{"compound": "tetragonal PbClF(001) with a cubic NaCl(100) overlayer, coincidence cell 2", "method": "r2SCAN+rVV10", "work of separation [J m-2]": 0.179, "shortest nearest-neighbor distance across the interface [Å]": 3.09, "interface dipole potential step ΔV [eV]": -0.0362}
{"compound": "tetragonal BaS₃(001) with a cubic Sc₃InN(100) overlayer", "method": "r2SCAN+rVV10", "remark": "this method failed a lab check: work of separation", "work of separation [J m-2]": 4.03}
{"compound": "cubic BaZrO₃(100) with a cubic GaP(110) overlayer", "method": "r2SCAN+rVV10", "work of separation [J m-2]": 0.669, "shortest nearest-neighbor distance across the interface [Å]": 1.90, "interface dipole potential step ΔV [eV]": 1.37}
{"compound": "Ta-terminated tungsten carbide-structured TaN(101̄1) with a K(110) overlayer", "method": "r2SCAN+rVV10", "work of separation [J m-2]": 1.11, "interfacial work of adhesion (bounded above by 2γ of the metal) [J m-2]": 0.265, "wetting angle θ [degrees]": 0, "separation between the metal and substrate slabs [Å]": 2.94}